Computed values

[one-shot HSE06 on r2SCAN+rVV10 orbitals and geometries] a free-standing (001) film of 6 cation layers cut from monoclinic (P21/c) HfO2, with 3 H2O taken up on each face per 26 Å² cell (remark: the same calculation in r2SCAN+rVV10 missed its lab check): surface energy γ (mean of both faces, relative to the crystal and free H2O at 0 K) = -0.3 J/m^2, binding energy per adsorbed H2O relative to the pristine film (negative for favorable binding) = -1.045 eV
[r2SCAN+rVV10] freestanding (111)-oriented monoclinic ZrO2 (P21/c) thin film with a thickness of 5 cation layers, adsorbate-free (1 × 2) surface unit cell (remark: not checked against measurements): surface energy γ (mean of both faces) = 1.6 J/m^2, total energy relative to the bulk m-phase (P21/c) = 482.2 meV per cation, magnitude of the vacuum-level offset between the two faces = 0.00 eV
[PBEsol on r2SCAN+rVV10 geometries] freestanding (111)-oriented monoclinic Hf0.5Zr0.5O2 (P21/c) thin film with a thickness of 5 cation layers, layer-by-layer Hf/Zr alternation, 4 O per surface exchanged for F (2 F per O) in a 49 Å² cell (remark: not checked against measurements): surface energy γ (mean of both faces, relative to the crystal and free HF and H2O at 0 K) = -0.7 J/m^2, energy above the monoclinic bulk (space group P21/c), with HF and H2O referenced to the free molecules at 0 K = -209.9 meV per cation, reaction energy relative to the bare film per O replaced by 2 F, consuming HF and releasing H2O (negative if favorable) = -1.549 eV, magnitude of the vacuum-level offset between the two faces = 0.19 eV